Zr2Au3 (space group P4/nmm, tetragonal) | r2SCAN (remark: metallic, and in good metals electrons carry most of the heat) | bulk over shear modulus: 2.76 | longitudinal sound speed: 4.09 km/s | transverse sound speed: 2.02 km/s | mean sound speed: 2.27 km/s | Debye temperature: 253 K | minimum lattice thermal conductivity: 0.63 W/(m K)
Nd3NiGa10 (space group Pmmm, orthorhombic) | r2SCAN | colour CIELAB (L*): 79 | colour CIELAB (a*): 1 | colour CIELAB (b*): 3 | colour CIELAB (C*): 3
Ru3RhAl4 (space group P4/mmm, tetragonal) | r2SCAN | permittivity at 633 nm (ε1): -2.2 | permittivity at 633 nm (ε2): 6.4
Y3IrAl3GeSi (space group P-6) | r2SCAN | interband ε2 (3 eV): 18 | interband ε2 (5 eV): 8.9
SrCu2OSe (space group Cmcm, orthorhombic) | r2SCAN | volume: 16 Å³ per atom
C14H11N3S2 (space group P-1, triclinic) | r²SCAN+rVV10 | shear modulus: 6.4 GPa | Young's modulus: 16.9 GPa | Poisson ratio: 0.31 | density: 1.58 g/cm³ | hydrostatic bulk modulus: 13.9 GPa | universal anisotropy index: 7.4
CdIn4I6 (space group P4/mnc) | r²SCAN+rVV10 | electron mass (in the ab plane): 0.32 m_e | electron mass (along c): 0.34 m_e
CrVS4 (space group P-6m2, hexagonal) | r²SCAN+rVV10 | mean Bader basin volume (Cr): 8.9 Å³ | mean Bader basin volume (V): 8.7 Å³ | mean Bader basin volume (S): 21.7 Å³
Rh2Ir9Pt (space group P4/mmm) | r2SCAN | colour CIELAB (L*): 90 | colour CIELAB (a*): 1 | colour CIELAB (b*): 0.00 | colour CIELAB (C*): 1
ZrPd6Sn (space group P4/mmm, tetragonal) | HSE06 | calculated band gap: 0.0 eV
TlCu2AsCl6 (space group R-3, rhombohedral) | r²SCAN+rVV10 shifted to the HSE06 gap | onset of direct absorption at 1 per μm: 3.13 eV | calculated onset above band gap: 0.09 eV | onset of direct absorption at 10 per μm: 3.22 eV | direct absorption at 589 nm: 0.00 per μm | efficiency of an ideal solar cell 0.5 μm thick by direct absorption: 3.2 %
Cu6Ga (space group R-3, rhombohedral) | r2SCAN | absorption of a small sphere in water (400 to 700 nm): 29 μm²/μm³ | absorption of a small sphere in water (700 to 1350 nm): 1.4 μm²/μm³